Computed values

Task: estimate the HSE06@PBE result for tetragonal potassium niobate (ε_biax = +0.75% in the (001) plane).
Answer: calculated VBM–CBM gap 3.46 eV

Task: estimate the HSE06 result for TaMo3S5Se3 in P3m1.
Answer: calculated VBM–CBM gap 0.00 eV